Calculations on the (010) surface of In2BrI (Amm2) (11.6 Å film) with r2SCAN yield an electron affinity of 3.52 eV. With r²SCAN+D3(BJ), we obtain for wurtzite aluminum nitride(10-10) (10.8 Å thick) an electron affinity of 2.74 eV. Measurements on AlN (wurtzite, P63mc) find an electron affinity of 1.9 eV (298 K). Calculations on rhombohedral InBP₂(11-20) (R3m) (5.5 Å thick) with rev-vdW-DF2 yield an electron affinity of 4.32 eV. Calculations on chalcopyrite silver gallium sulfide(110) (12.0 Å thick) with rSCAN yield an electron affinity of 4.26 eV. With PBE, we obtain for rhombohedral KYS₂(11-20) (R-3m) (6.1 Å thick) an electron affinity of 2.46 eV. Calculations on chalcopyrite silver gallium selenide(110) (I-42d) (8.6 Å thick) with PBEsol+D3(BJ) yield an electron affinity of 4.43 eV. With HSE06@PBE, we obtain for a slab model of the (110) surface of BaCl₂ (barium chloride) (thickness of about 10 Å, with substitution of the outermost Ba by Pb) an electron affinity of 2.99 eV. With PBE, we obtain for the (001) surface of monoclinic ZnSnO₃ (zinc metastannate) (C2/m) (7.7 Å thick) an electron affinity of 6.02 eV. Calculations on trigonal K₃BrI₂(10-10) (P-3m1) (12.9 Å thick) with PBE yield an electron affinity of 2.05 eV. Calculations on a 2D sheet of monoclinic Bi₄SSeTe₄ (C2/m) (2L) with LDA yield an electron affinity of 4.84 eV. With PBEsol, we obtain for orthorhombic KC(100) (Immm) (9.3 Å thick) an electron affinity of 0.83 eV. With PBEsol, we obtain for rocksalt magnesium selenide(001) (Fm-3m) (5.4 Å thick) an electron affinity of 3.19 eV. With PBEsol, we obtain for orthorhombic lanthanum scandate(100) (8.7 Å thick) an electron affinity of 2.11 eV. With RPBE, we obtain for 3C-silicon carbide(110) (7.8 Å thick hydrogen-passivated film) an electron affinity of 2.81 eV. Calculations on monoclinic GaAl₂N₂As(100) (P2₁) (5.2 Å thick) with PBE yield an electron affinity of 4.07 eV. Calculations on α-gallium oxide(0001) (6.7 Å thick) with optB86b-vdW yield an electron affinity of 4.26 eV. As measured, Ga2O3 (C2/m) has an electron affinity of 4 eV.